DFT results

Sb₂Te (0001) [P3̄m1] on a ZnTe (111)B [F4̄3m] substrate was studied in r2SCAN+rVV10, where its shortest film–substrate distance equals 3.78 Å and its potential step due to the interface dipole equals -0.0428 eV.
Nb₂AlC (0001) [P6₃/mmc] on a KZnF₃ (100) [Pm3̄m] substrate was studied in r2SCAN+rVV10, where its shortest film–substrate distance equals 2.09 Å and its potential step due to the interface dipole equals 1.17 eV.
Within r2SCAN+rVV10, LiAlSi (110) [F4̄3m] on a RbHoSe₂ (101̄4) [R3̄m] substrate is found to have an ideal work of separation (W_sep) of 0.699 J m⁻², a shortest film–substrate distance of 2.47 Å and a potential step due to the interface dipole of 0.880 eV.
CoAl (110) [Pm3̄m] on an Ag₃AsS₃ (112̄0) [R3c] substrate was studied in r2SCAN+rVV10 (remark: this method failed a lab check: work of separation), where its ideal work of separation (W_sep) equals 1.74 J m⁻².
Within r2SCAN+rVV10, Mo (110) [Im3̄m] on a CdSe (110) [F4̄3m] substrate is found to have a shortest film–substrate distance of 2.62 Å and a potential step due to the interface dipole of 0.439 eV.
the MgWO₄ (110) [P2/c]/HfSe₃ (101̄) [P2₁/m] heterojunction was studied in r2SCAN+rVV10 with HSE06 band edges, where its VBO (film relative to the substrate) equals -3.48 eV and its CBO (film relative to the substrate) equals 0.510 eV.
ML WSSe (Se side down) supported on Pb (111) was studied in r2SCAN+rVV10, where its unrelaxed separation energy per unit area equals 0.384 J m⁻², its interlayer distance equals 3.46 Å, its WF of the contact equals 3.86 eV and its change in E_vac after adding the 2D layer equals 0.906 eV.
Within r2SCAN+rVV10 with HSE06 band edges, ScAl₃ (110) [Pm3̄m] on LaLuO₃ (100) [Pnma] (remark: this method failed a lab check: a barrier's change between two metals on one substrate) is found to have an electron injection barrier of 2.83 eV and a hole injection barrier of 3.72 eV.
the WS₂/GeI₂ vdW heterojunction was studied in r2SCAN+rVV10 with HSE06 band edges (remark: this method failed a lab check: barrier for holes), where its VBO (bottom layer relative to the top layer) equals -0.411 eV.
Bi₂TeO₆ (010) [Cmce] on a BaO (100) [Fm3̄m] substrate was studied in r2SCAN+rVV10, where its ideal work of separation (W_sep) equals 1.44 J m⁻², its shortest film–substrate distance equals 2.17 Å and its potential step due to the interface dipole equals 3.40 eV.
a Cd₀.₈₁₂₅Zn₀.₁₈₇₅Te/CdTe heterostructure on a (001) Zn₀.₁₂₅Cd₀.₈₇₅Te substrate was studied in HSE06 with spin–orbit coupling, where its CBO (second layer relative to the first layer) equals -0.0547 eV, its VBO (first layer relative to the second layer) equals -0.0125 eV, its calculated bandgap of the first layer equals 1.33 eV and its calculated bandgap of the second layer equals 1.26 eV.
an YGaO₃/CaTiO₃ heterostructure on a (001) YGaO₃ substrate was studied in a dielectric-dependent hybrid with spin–orbit coupling, where its VBO (first layer relative to the second layer) equals -0.313 eV, its calculated bandgap of the first layer equals 6.49 eV and its calculated bandgap of the second layer equals 3.93 eV.
P4mm BaTiO3(110) on Cmc21 Bi2GeO5(110) was studied in r2SCAN+rVV10 with HSE06 band edges, where its VBO (film relative to the substrate) equals -0.926 eV and its CBO (film relative to the substrate) equals -1.17 eV.
Within r2SCAN+rVV10, ZrSi₂ (010) [Cmcm] on a Gd₂Ti₂O₇ (100) [Fd3̄m] substrate is found to have a shortest film–substrate distance of 2.23 Å and a potential step due to the interface dipole of -0.0936 eV.
Within r2SCAN+rVV10 with HSE06 band edges, the TiPtGe (100) [F4̄3m]/Ga₂O₃ (100) [C2/m] heterojunction is found to have a VBO (film relative to the substrate) of 3.47 eV and a CBO (film relative to the substrate) of 0.802 eV.
Within r2SCAN, InGaO₃ II is found to have a ρ of 6.71 g/cm³, an energy relative to the most stable decomposition products of -2 meV per atom and a cohesion energy of 4.72 eV atom⁻¹.
a Hg₀.₄₃₇₅Cd₀.₅₆₂₅S₀.₃₇₅Se₀.₆₂₅/Al₀.₁₈₇₅In₀.₈₁₂₅As heterostructure on a (110) Zn₀.₀₆₂₅Cd₀.₉₃₇₅Se substrate was studied in HSE06 with spin–orbit coupling (remark: this method failed a lab check: barrier for electrons), where its CBO (second layer relative to the first layer) equals 0.301 eV.
Within r2SCAN with hybrid band edges, Al₀.₆Ta₀.₄O₁.₉/4H-SiC (remark: a learned potential made the glass; this method failed a lab check: barrier for electrons) is found to have a conduction band offset (CBO, the insulator relative to the semiconductor) of 0.766 eV.
Within a dielectric-dependent hybrid with spin–orbit coupling, a SrSnO₃/PbSnO₃ heterostructure on a (001) SrHfO₃ substrate (remark: this method failed a lab check: barrier for electrons) is found to have a CBO (second layer relative to the first layer) of 0.0758 eV.
Within r2SCAN, Ba2S3 (I41md) is found to have a formation enthalpy of -1.93 eV atom⁻¹.
Within HSE06 with spin–orbit coupling, a Ga₀.₇₅In₀.₂₅As/Al₀.₅Ga₀.₅As₀.₇₅Sb₀.₂₅ heterostructure on a (001) GaAs substrate is found to have a CBO (second layer relative to the first layer) of 0.544 eV, a VBO (first layer relative to the second layer) of -0.0495 eV, a calculated bandgap of the first layer of 0.950 eV and a calculated bandgap of the second layer of 1.44 eV.
Within r2SCAN+rVV10, ML α-In₂Se₃ (tetrahedral In down) supported on VS₂ is found to have an unrelaxed separation energy per unit area of 0.260 J m⁻², an interlayer distance of 3.33 Å, a WF of the contact of 5.68 eV and a change in E_vac after adding the 2D layer of 0.941 eV.
Pnma CaSnO3(010) on I-4 ZnIn2Se4(100) was studied in r2SCAN+rVV10, where its ideal work of separation (W_sep) equals 0.636 J m⁻², its shortest film–substrate distance equals 2.02 Å and its potential step due to the interface dipole equals -0.753 eV.
Fm-3m ThO2(110) on P-43m Cu3VS4(110) was studied in r2SCAN+rVV10, where its ideal work of separation (W_sep) equals 1.02 J m⁻², its shortest film–substrate distance equals 1.89 Å and its potential step due to the interface dipole equals -1.56 eV.